1. cubic WIrTiAl (F-43m, No. 216): DFT (PBEsol) density of electronic states g(E) within roughly 0.2 eV on either side of the Fermi level 1.243 states/eV per atom, mean magnitude of the group velocity on the Fermi surface 3.009 10⁵ m/s, spin polarization around the Fermi energy -4.67 %, arithmetic mean of the Voigt and Reuss shear moduli 71.32 GPa, E_VRH 193.5 GPa, C11 270.9 GPa
2. tetragonal LiAu5Al (P4/mmm, No. 123): r2SCAN+SOC density of electronic states g(E) within roughly 0.2 eV on either side of the Fermi level 0.283 states/eV per atom
3. orthorhombic La2Ir2Ni (Immm, No. 71), +4.5% biaxial strain in the (001) plane, other dimensions held: DFT (PBEsol) density of electronic states g(E) within roughly 0.2 eV on either side of the Fermi level 0.544 states/eV per atom, elastic strain energy 69.67 meV/atom, mean biaxial stress (tension positive) 10.77 GPa
4. Ni3InSn2 (P6/mmm), +1.5% biaxial strain in the (0001) plane: DFT (PBEsol) density of electronic states g(E) within roughly 0.2 eV on either side of the Fermi level 0.370 states/eV per atom, elastic strain energy 5.897 meV/atom, mean biaxial stress (tension positive) 3.577 GPa